Calculated properties

Within RPBE//rev-vdW-DF2, the reaction ScCp3* → Sc(cyclo[CCHCHCHCH])Cp2* + H* on Al/Sc-terminated Al3Sc(111) precovered with 10.3 Sc per nm² (A = 2.03 nm²) (remark: an adsorbed state may be short-lived; it may split as it lands; the barrier may be far too high, as the top wasn't joined to the reactant; no saddle, as the path falls straight to the products; further bonds break past the saddle) is found to have an energy of the highest point on the proposed path relative to the adsorbed reactant of 0.05 eV.
C on O's site next to Mg on Hf's site in HfZrO4 [Pc] (polar orthorhombic phase, Hf and Zr in alternate (001) planes, charge +1, spin 1/2, on the O site with 2 Hf and 1 Zr at a mean 2.11 Å, about C1 symmetry, nucleus: Zr with 7 O at 2.10 to 2.30 Å, 2.98 Å from the atom with the most spin) was studied in HSE06 (remark: this charge is never the stable one), where its quadrupole interaction constant eQV_zz/h for zirconium-91 equals 24.9 MHz, its η equals 0.78, its spin-up minus spin-down electron count in the atom's Voronoi cell equals 0.013 electrons, its atomic s spin population ρ_s (PAW sphere) equals 0.004 electrons, its p-orbital spin population in the atom's PAW sphere equals 0.001 electrons and its atomic d spin population ρ_d (PAW sphere) equals 0.009 electrons.
Within HSE06, silicon replacing hafnium next to magnesium replacing hafnium in monoclinic HfO₂ [P2₁/c, no. 14] (charge -1, spin 1/2, about C1 symmetry, nucleus: O with 1 O at 2.08 Å and 3 Hf at 2.09 to 2.15 Å, 2.08 Å from the atom with the most spin) (remark: this charge is never the stable one) is found to have a ¹⁷O principal hyperfine coupling constant (smallest in magnitude) of -6.35 MHz, an intermediate-magnitude principal value of the ¹⁷O hyperfine tensor of -7.00 MHz, a principal component of A(¹⁷O) with the largest absolute value of -226 MHz and a core-polarization contribution to the ¹⁷O isotropic hyperfine coupling constant of 62.5 MHz.
the reaction Rh(C2H4)(Cp)* → Rh(Cp)* + C2H4* on Rh(100) was studied in rev-vdW-DF2 (remark: the barrier may be far too high, as the path may not begin at the reactant's lowest pose), where its length of the breaking Rh-C bond in the transition state equals 3.10 Å, its absolute value of the transition-state imaginary frequency, frozen slab equals 99 cm-1, its total net Bader charge of the adsorbed species in the TS geometry equals -0.35 e and its ZPE difference between transition state and initial state equals -0.01 eV.
Within r2SCAN, tin replacing gallium next to silicon replacing arsenic in zincblende GaAs [F4̄3m, no. 216] (most favourable atomic arrangement for each defect charge) is found to have a minimum principal component of the elastic dipole tensor for q = 0 (positive = expansive) of 4.3 eV, a second-largest principal component of the elastic dipole tensor for charge state 0 (positive if the defect expands the lattice) of 4.3 eV and a maximum eigenvalue of the elastic dipole tensor P_ij for q = 0 (positive = expansive) of 4.6 eV.
Ga on As's site near the interface of Al2O3 on In0.5Ga0.5As(110) (3.1 Å into the In0.5Ga0.5As from interface 1, the upper (110) face of In0.5Ga0.5As against Al2O3, at a site bonded to 2 Ga + 2 In) was studied in HISS (remark: one site in one model; shallow levels aren't counted), where its equilibrium trap charge state with the Fermi level at E_v of In₀.₅Ga₀.₅As equals 2 e and its stable charge state for the Fermi level at the In₀.₅Ga₀.₅As conduction band minimum equals 0.00 e.
Within rev-vdW-DF2, Al(CH3)2Cl adsorbed on Al/Ni-terminated NiAl(110) precovered with 3.2 PF3 per nm² (0.94 nm² cell) (remark: it may split as it lands) is found to have an adsorbate net charge from Bader charge analysis of -0.09 e, a ΔΦ_ads of 0.03 eV and an ω_max of the adsorbate (harmonic) of 3075 cm-1.
Within ωB97X-D3(BJ), the exchange reaction Rh(CH₃)Cl₂(g) + Al(CH₃)₃(g) → Rh(CH₃)₂Cl(g) + Al(CH₃)₂Cl(g) is found to have a d(Rh–C) of the new bond in the first product of 1.97 Å, a Mayer bond order of the new Rh-C bond in the first product of 1.10, a Hirshfeld charge of Rh in the first product of 0.41 e, a length of the newly formed Al–Cl bond in the second product of 2.11 Å, an Al-Cl Mayer BO (bond formed, product 2) of 1.14 and a Hirshfeld charge at the Al center of the second product of 0.58 e.
Within HSE06-D3//r2SCAN+rVV10, O₂ adsorption on fluorinated bixbyite In₂O₃(111), F coverage 10.1 nm⁻² (not dissociated, surface concentration 0.56E14 cm-2) (remark: not checked against measurements; one of several forms of this termination) is found to have an adsorption energy E_ads (negative = exothermic) of -0.18 eV.
The ligand transfer F* + AlF(CH3)2 → CH3* + AlF2(CH3), which hands CH3 to a top Si atom (originally bonded to 3 O and 1 F) on α-cristobalite SiO₂(101) slab with a surface concentration of 4.9 F atoms per nm² (cell area 1.63 nm²) was studied in rev-vdW-DF2//r2SCAN+rVV10 (remark: not checked against measurements), where its binding energy of the reactant on the surface before reaction (negative if bound) equals -0.46 eV, its reaction energy at infinite separation of both reactants and products equals -0.67 eV, its ΔE_rxn (separated reactants → adsorbed products, before desorption) equals -1.15 eV and its product desorption energy equals 0.48 eV.
the exchange reaction VCl₄(g) + Si₂H₆(g) → VHCl₃(g) + SiH₃SiH₂Cl(g) was studied in PW6B95-D3(BJ)//ωB97X-D3(BJ) (remark: not checked against measurements), where its ΔH‡ (298 K, doublet path, vs. separated reactants) equals 93.1 kJ mol⁻¹.
Within r2SCAN, an In atom (with a share of the trapped electrons; neighbours O at 2.08, 2.30, 2.30, 2.37 and 2.51 Å; nearest metal In at 2.72 Å; 4.16 Å from the defect) at interstitial H (charge -1; as a hydroxyl; nearest metals Ga at 2.3 Å, Zn at 2.6 Å, Ga at 2.6 Å, In at 2.8 Å and In at 2.8 Å) in amorphous oxide with a metal composition of In:Ga:Zn = 2:1:3 (remark: not checked against measurements; a learned potential made the glass; metals trap two of the electrons, and in HSE06 such forms are almost never as stable as charge +1; includes a lasting rearrangement of the glass; without the cell's charged background, about 0.2 eV higher per unit of positive charge; with the core hole its sign may differ) is found to have an initial-state ΔBE(In 1s) vs. the In mean in the defect-free film of 0.25 eV and an initial-state contribution to the In 1s binding energy shift, referenced to the same atom with no defect present of 0.17 eV.